According to r²SCAN, CN2Ta2W (Amm2) (biaxially strained by +2.4% in the (100) plane) has an electronic DOS in a window of about ±0.2 eV centered on the Fermi energy of 0.049 states/eV per atom.